First-principles data

zinc-blende InP (F-43m), Si on P's site, charge -1
functional: r2SCAN meta-GGA
remark: such values missed their lab check, which had only other elements; one k-point can split like atoms by about 0.3 eV
initial-state chemical shift of the In 3d binding energy with respect to the defect-free host, averaged over 4 atoms located 2.5 Å from the center of the defect: -0.68 eV
initial-state chemical shift of the P 2p binding energy with respect to the defect-free host, averaged over 11 atoms located 4.2 Å from the center of the defect: -0.28 eV

InGaZnO<sub>4</sub> (IGZO) (P2/m), interstitial gallium (Ga<sub>i</sub>), row-type Ga/Zn order, net charge +1, at the In position surrounded by 6 O between 2.15 and 2.21 Å away
functional: r2SCAN meta-GGA
remark: such values missed their lab check, which had only other elements; metastable, as the same atoms form a lower defect
initial-state ΔBE(In 3d) vs. defect-free crystal (single atom at r = 1.2 Å from defect center): 0.52 eV
initial-state ΔBE(Ga 2p) vs. defect-free crystal (single atom at r = 1.2 Å from defect center): 0.62 eV
initial-state ΔBE(Zn 2p) vs. defect-free crystal (single atom at r = 3.8 Å from defect center): 0.57 eV
initial-state chemical shift of the Ga 2p binding energy with respect to the defect-free host, averaged over 2 atoms located 3.8 Å from the center of the defect: 0.54 eV
initial-state ΔBE(Zn 2p) vs. defect-free crystal (single atom at r = 3.9 Å from defect center): 0.59 eV
initial-state chemical shift of the Ga 2p binding energy with respect to the defect-free host, averaged over 2 atoms located 3.9 Å from the center of the defect: 0.53 eV

bixbyite indium oxide (Ia-3), hafnium-on-indium substitution (Hf<sub>In</sub>), In site (6 × O, 2.13–2.23 Å), q = +1
functional: r2SCAN meta-GGA
remark: such values missed their lab check, which had only other elements
initial-state chemical shift of the In 3d binding energy with respect to the defect-free host, averaged over 6 atoms located 3.4 Å from the center of the defect: 0.42 eV
initial-state ΔBE(In 3d) vs. defect-free crystal (single atom at r = 3.9 Å from defect center): 0.32 eV